DFT results

1. non-crystalline In–Ga–Zn oxide with [In]:[Ga]:[Zn] = 10:1:1, In atom (with a share of the trapped electrons; neighbours O at 2.12, 2.16, 2.16 and 2.16 Å; nearest metal Ga at 2.81 Å; 5.45 Å from the defect) at interstitial H (charge -1; as a hydroxyl; nearest metals In at 2.6 Å, Ga at 2.7 Å, In at 2.7 Å, In at 2.7 Å and In at 2.8 Å): HSE06 ΔSCF on r2SCAN geometries (remark: not checked against measurements; a learned potential made the glass; it may ionize in a larger cell; metals trap two of the electrons, and in HSE06 such forms are almost never as stable as charge +1; without the cell's charged background, about 0.2 eV higher per unit of positive charge) In 3d core-level binding energy shift relative to the In average in the defect-free film -0.37 eV
2. non-crystalline In–Ga–Zn oxide with [In]:[Ga]:[Zn] = 4:2:3, In atom (with a share of the trapped electrons; neighbours O at 2.11, 2.13, 2.21 and 2.25 Å; nearest metal Zn at 2.74 Å; 2.8 Å from the defect) at interstitial H (charge -1; as a hydroxyl; nearest metals Zn at 2.3 Å, Ga at 2.5 Å, Zn at 2.6 Å, In at 2.8 Å and Zn at 2.9 Å): LAK ΔSCF on r2SCAN geometries (remark: not checked against measurements; a learned potential made the glass; it may ionize in a larger cell; metals trap two of the electrons, and in HSE06 such forms are almost never as stable as charge +1; includes a lasting rearrangement of the glass; without the cell's charged background, about 0.2 eV higher per unit of positive charge) In 3d core-level binding energy shift relative to the In average in the defect-free film -1.06 eV
3. low-density a-InGaZnO4 (ρ = 5.53 g/cm³), In atom (with a share of the trapped electrons; neighbours O at 2.14, 2.18 and 2.22 Å; nearest metal In at 3.05 Å; 4.12 Å from the defect) at interstitial H (charge -1; as a hydroxyl; nearest metals Ga at 2.4 Å, Ga at 2.5 Å, Zn at 2.5 Å, Zn at 2.7 Å and In at 2.9 Å): HSE06 ΔSCF on r2SCAN geometries (remark: not checked against measurements; a learned potential made the glass; metals trap two of the electrons, and in HSE06 such forms are almost never as stable as charge +1; includes a lasting rearrangement of the glass; without the cell's charged background, about 0.2 eV higher per unit of positive charge) In 3d core-level binding energy shift relative to the In average in the defect-free film -0.24 eV
4. amorphous In-Zn mixed oxide with a molar In-to-Zn ratio of 2:1, In atom (neighbours O at 2.04, 2.18, 2.24 and 2.30 Å; H at 1.81 Å; nearest metal In at 3.31 Å; 1.81 Å from the defect) at an O vacancy holding one H (charge +1; as H on metal; the missing O was bonded to 3 In; nearest metals In at 1.8 Å, In at 2.1 Å, In at 3.5 Å, In at 3.6 Å and In at 3.6 Å): LAK ΔSCF on r2SCAN geometries (remark: not checked against measurements; a learned potential made the glass; includes a lasting rearrangement of the glass; without the cell's charged background, about 0.2 eV higher per unit of positive charge) In 3d core-level binding energy shift relative to the In average in the defect-free film -0.06 eV
5. In2O3 with an amorphous structure, In atom (neighbours O at 2.05, 2.15, 2.15, 2.16 and 2.33 Å; nearest metal In at 3.16 Å; 2.83 Å from the defect) at an O vacancy (charge +2; the missing O was bonded to 3 In; nearest metals In at 2.5 Å, In at 2.7 Å, In at 2.8 Å, In at 2.9 Å and In at 3.6 Å): HSE06 ΔSCF on r2SCAN geometries (remark: not checked against measurements; a learned potential made the glass; without the cell's charged background, about 0.2 eV higher per unit of positive charge) In 3d core-level binding energy shift relative to the In average in the defect-free film 0.45 eV
6. amorphous In-Ga mixed oxide with a molar In-to-Ga ratio of 3:1, In atom (neighbours O at 2.17, 2.20, 2.23, 2.27, 2.30 and 2.39 Å; H at 1.97 Å; nearest metal In at 3.28 Å; 1.97 Å from the defect) at an O vacancy holding two H (charge 0; as two H on metals; the missing O was bonded to 3 In; nearest metals In at 1.9 Å, In at 2.1 Å, In at 2.1 Å, In at 3.7 Å and In at 3.7 Å): r2SCAN ΔSCF (remark: not checked against measurements; a learned potential made the glass) In 3d core-level binding energy shift relative to the In average in the defect-free film 0.17 eV
7. amorphous In-Ga-Zn oxide (In:Ga:Zn = 5:1:6), In atom (neighbours O at 2.11, 2.18, 2.24, 2.25 and 2.29 Å; H at 1.87 Å; nearest metal In at 3.07 Å; 1.87 Å from the defect) at an O vacancy holding two H (charge +2; as one H on metal and a hydroxyl; the missing O was bonded to 3 In; nearest metals In at 2.0 Å, In at 2.3 Å, In at 2.6 Å, In at 2.9 Å and In at 3.3 Å): r2SCAN ΔSCF (remark: not checked against measurements; a learned potential made the glass; without the cell's charged background, about 0.2 eV higher per unit of positive charge) In 3d core-level binding energy shift relative to the In average in the defect-free film 0.13 eV
8. amorphous In-Ga mixed oxide with a molar In-to-Ga ratio of 1:1, In atom (with a share of the trapped electrons; neighbours O at 2.15, 2.24, 2.24, 2.30 and 2.44 Å; nearest metal Ga at 2.68 Å; 2.86 Å from the defect) at interstitial H (charge -1; as a hydroxyl; nearest metals Ga at 2.4 Å, Ga at 2.5 Å, Ga at 2.5 Å, Ga at 2.8 Å and In at 2.9 Å): r2SCAN ΔSCF (remark: not checked against measurements; a learned potential made the glass; it may ionize in a larger cell; metals trap two of the electrons, and in HSE06 such forms are almost never as stable as charge +1; includes a lasting rearrangement of the glass; without the cell's charged background, about 0.2 eV higher per unit of positive charge) In 3d core-level binding energy shift relative to the In average in the defect-free film -0.70 eV
9. non-crystalline In–Ga–Zn oxide with [In]:[Ga]:[Zn] = 2:1:1, In atom (neighbours O at 2.07, 2.09, 2.12, 2.15, 2.33 and 2.39 Å; nearest metal In at 3.33 Å; 2.85 Å from the defect) at interstitial H (charge +1; as a hydroxyl; nearest metals In at 2.6 Å, In at 2.8 Å, In at 2.8 Å, In at 3.0 Å and Ga at 3.1 Å): HSE06 ΔSCF on r2SCAN geometries (remark: not checked against measurements; a learned potential made the glass; without the cell's charged background, about 0.2 eV higher per unit of positive charge) In 3d core-level binding energy shift relative to the In average in the defect-free film -0.12 eV
10. amorphous In-Zn mixed oxide with a molar In-to-Zn ratio of 5:1, In atom (neighbours O at 2.05, 2.06, 2.13 and 2.14 Å; H at 1.92 Å; nearest metal Zn at 3.06 Å; 1.92 Å from the defect) at an O vacancy holding two H (charge +2; as one H on metal and a hydroxyl; the missing O was bonded to 3 In; nearest metals In at 2.1 Å, In at 2.1 Å, In at 2.3 Å, In at 3.4 Å and In at 3.6 Å): LAK ΔSCF on r2SCAN geometries (remark: not checked against measurements; a learned potential made the glass; includes a lasting rearrangement of the glass; without the cell's charged background, about 0.2 eV higher per unit of positive charge) In 3d core-level binding energy shift relative to the In average in the defect-free film 0.10 eV
11. amorphous In-Zn mixed oxide with a molar In-to-Zn ratio of 1:1, In atom (neighbours O at 2.16, 2.20, 2.22, 2.23 and 2.23 Å; H at 1.90 Å; nearest metal In at 3.19 Å; 1.9 Å from the defect) at an O vacancy holding two H (charge 0; as two H on metals; the missing O was bonded to 4 In; nearest metals In at 2.1 Å, In at 2.1 Å, In at 2.3 Å, In at 2.5 Å and In at 3.5 Å): LAK ΔSCF on r2SCAN geometries (remark: not checked against measurements; a learned potential made the glass; includes a lasting rearrangement of the glass) In 3d core-level binding energy shift relative to the In average in the defect-free film 0.15 eV
12. non-crystalline In–Ga–Zn oxide with [In]:[Ga]:[Zn] = 1:1:4, In atom (neighbours O at 2.11, 2.14, 2.20 and 2.28 Å; H at 1.80 Å; nearest metal Zn at 3.19 Å; 1.76 Å from the defect) at an O vacancy holding one H (charge +1; as H on metal; the missing O was bonded to 1 In, 1 Ga and 1 Zn; nearest metals In at 1.8 Å, Zn at 2.5 Å, Ga at 2.6 Å, In at 3.2 Å and Zn at 3.4 Å): r2SCAN ΔSCF (remark: not checked against measurements; a learned potential made the glass; without the cell's charged background, about 0.2 eV higher per unit of positive charge) In 3d core-level binding energy shift relative to the In average in the defect-free film 0.17 eV
13. a-Al2O3 on a-InGaZnO4, In atom (bonded to 6 O at 2.07 to 2.36 Å; 2.8 Å from the defect's centre; 0.5 Å into the amorphous Al2O3 from the interface) at an O vacancy with added N (charge +3; spin moment 2 μB; 2.2 Å into the amorphous Al2O3 from the interface) in a stack: r2SCAN ΔSCF on HSE06 geometries (remark: atoms' shifts narrowly missed their lab check; one small model of the interface; the mean of any spin-split line; includes a wider rearrangement of the stack; atoms move off their sites; the band offset between the layers probably has the wrong sign) In 3d binding energy shift relative to the average inside the defect-free amorphous InGaZnO4 1.32 eV
14. non-crystalline In–Ga–Zn oxide with [In]:[Ga]:[Zn] = 3:1:1, In atom (neighbours O at 2.09, 2.12, 2.19, 2.21, 2.26 and 2.31 Å; nearest metal In at 3.16 Å; 2.73 Å from the defect) at interstitial H (charge +1; as a hydroxyl; nearest metals In at 2.5 Å, Ga at 2.6 Å, In at 2.7 Å, In at 2.7 Å and In at 2.8 Å): r2SCAN ΔSCF (remark: not checked against measurements; a learned potential made the glass; without the cell's charged background, about 0.2 eV higher per unit of positive charge) In 3d core-level binding energy shift relative to the In average in the defect-free film 0.10 eV
15. non-crystalline In–Ga–Zn oxide with [In]:[Ga]:[Zn] = 4:1:1, In atom (with a share of the trapped electrons; neighbours O at 2.12, 2.17, 2.17, 2.33 and 2.47 Å; nearest metal In at 3.16 Å; 2.07 Å from the defect) at an O vacancy (charge 0; the missing O was bonded to 3 In and 1 Zn; nearest metals In at 1.7 Å, In at 2.1 Å, Zn at 2.3 Å, In at 2.4 Å and Zn at 3.3 Å): HSE06 ΔSCF on r2SCAN geometries (remark: not checked against measurements; a learned potential made the glass; it may ionize in a larger cell) In 3d core-level binding energy shift relative to the In average in the defect-free film -0.10 eV
16. amorphous In-Ga-Zn oxide (In:Ga:Zn = 3:1:2), In atom (neighbours O at 2.06, 2.10, 2.11, 2.12 and 2.29 Å; nearest metal Ga at 3.06 Å; 2.41 Å from the defect) at an O vacancy (charge +2; the missing O was bonded to 3 In and 1 Zn; nearest metals In at 2.4 Å, In at 2.5 Å, In at 2.6 Å, Zn at 2.8 Å and In at 3.5 Å): HSE06 ΔSCF on r2SCAN geometries (remark: not checked against measurements; a learned potential made the glass; without the cell's charged background, about 0.2 eV higher per unit of positive charge) In 3d core-level binding energy shift relative to the In average in the defect-free film -0.01 eV